1. unsupported (010) nanosheet comprising 6 cationic layers of m-Hf₀.₅Zr₀.₅O₂ (P21/c), Hf and Zr in alternate planes, with 2 HF taken up on each face per 27 Å² cell: one-shot HSE06 on r2SCAN+rVV10 orbitals and geometries (remark: not checked against measurements; sensitive to the arrangement of H; the k-mesh can miss a band edge) ionisation energy (mean of both faces) 8.40 eV, electron affinity (mean of both faces) 2.77 eV, computed band gap (counting any surface states) 5.63 eV
2. a free-standing (011) film of 12 cation layers cut from polar orthorhombic (Pca21) HfO2, polar axis c, with 3 H2O taken up on each face and 1 × (H⁺ taken off on the positive face and H⁺ added on the negative face) per 37 Å² cell: r2SCAN+rVV10 (remark: not checked against measurements; some molecules are loosely bound and turn easily; sensitive to the arrangement of H; the k-mesh can miss a band edge) ionisation energy (polarization's positive face) 6.50 eV, ionisation energy (polarization's negative face) 6.41 eV, electron affinity (polarization's positive face) 1.67 eV, electron affinity (polarization's negative face) 1.58 eV, computed band gap (counting any surface states) 4.83 eV
3. Pca2_1 ZrO₂ (111) slab in vacuum (5 cation layers), polar axis c, at +3% biaxial strain, bare: r2SCAN+rVV10 (remark: the same calculation in HSE06 missed its lab check; the k-mesh can miss a band edge) ionisation energy (from the bulk band edge, polarization's positive face) 6.80 eV, ionisation energy (from the bulk band edge, polarization's negative face) 7.18 eV
4. wurtzite ZnO (101̄0) slab model (space group P63mc, 6 cation layers, no substrate), bare: one-shot HSE06 on r2SCAN+rVV10 orbitals and geometries (remark: this method missed its lab check; the k-mesh can miss a band edge) ionisation energy (from the bulk band edge, mean of both faces) 7.32 eV
5. wurtzite GaN (0001) slab model (space group P63mc, 10 cation layers, no substrate), 2×2 cell, with 3 × (F⁻ added on the positive face and H⁺ added on the negative face) per 35 Å² cell: r2SCAN+rVV10 (remark: the same calculation in HSE06 missed its lab check; sensitive to the arrangement of H; the k-mesh can miss a band edge) ionisation energy (from the bulk band edge, polarization's positive face) 7.82 eV, ionisation energy (from the bulk band edge, polarization's negative face) 4.09 eV
6. I41/amd TiO₂ (anatase) as a freestanding (101) slab 5 cation layers thick, bare: HSE06 on r2SCAN+rVV10 geometries (remark: not checked against measurements; the k-mesh can miss a band edge) ionisation energy (mean of both faces) 8.43 eV, electron affinity (mean of both faces) 4.66 eV, computed band gap (counting any surface states) 3.78 eV
7. a free-standing (101) film of 6 cation layers cut from tetragonal (P42/nmc) ZrO2, indexed on a 3.6 × 3.6 × 5.2 Å cell, 1×2 cell, bare, doped with 2 Y for Zr and 1 O vacancy per 91 Å² cell, dopants in the middle layers: one-shot HSE06 on r2SCAN+rVV10 orbitals and geometries (remark: not checked against measurements; the k-mesh can miss a band edge) ionisation energy (face with the higher vacuum level) 8.01 eV, ionisation energy (face with the lower vacuum level) 7.79 eV, electron affinity (face with the higher vacuum level) 2.41 eV, electron affinity (face with the lower vacuum level) 2.19 eV, computed band gap (counting any surface states) 5.60 eV
8. freestanding 6-cation-layer (001) slab cleaved from bulk C2/m β-Ga₂O₃, indexed on a 12.2 × 3.0 × 5.8 Å cell, 2×1 cell, with 1 × (O replaced by 2 Cl) on each face per 37 Å² cell: r2SCAN+rVV10 (remark: the same calculation in HSE06 missed its lab check; the k-mesh can miss a band edge) ionisation energy (from the bulk band edge, mean of both faces) 7.89 eV